Calculated properties

Compound, Symmetry, Functional, Remark, net magnetic moment μ [Bohr magnetons per atom]
orthorhombic Na2HPO3·5H2O, #31, r2SCAN meta-GGA, -, 0.00
orthorhombic CGaTa3, #63, GGA-PBEsol, -, 0.00
trigonal In4Li5, #164, r2SCAN meta-GGA, -, 0.00
monoclinic I4NaSb, #13, r2SCAN+rVV10, -, 0.00
BaSrO2, I41/amd, r2SCAN meta-GGA, -, 0.00
monoclinic GeO5Sn3, #4, r2SCAN meta-GGA, -, 0.00
tetragonal Ag3Cu5, #123, r2SCAN meta-GGA, -, 0.00
MgCr2O4, Fd-3m, r2SCAN+rVV10, -, 0.00
rhombohedral F2NiO6S2, #148, r2SCAN+U+rVV10, the magnetic order is undecided, 0.18
orthorhombic CdHgOSe, #29, r2SCAN meta-GGA, -, 0.00
Sm3AgSiS7, P63, HSE06 hybrid DFT, 4f moments left out, 0.00
Ca2CuGe2, C2/m, r2SCAN meta-GGA, -, 0.00
hexagonal CdPtZr, #194, r2SCAN meta-GGA, -, 0.00
rhombohedral BiInSe3, #160, r2SCAN+rVV10, -, 0.00
CaPo, Fm-3m, r2SCAN+rVV10, -, 0.00
Os3AlSi2, P4/mmm, r2SCAN meta-GGA, -, 0.00